We ran DFT-HSE06 on FeCo₂PtN in #123 (at a pressure of 12 GPa) and found that its density of electronic states g(E) within roughly 0.2 eV on either side of the Fermi level is 0.223 states/eV per atom, its spin polarization near the Fermi level is -54.90 % and its max. atomic spin moment m_s is 3.202 μB.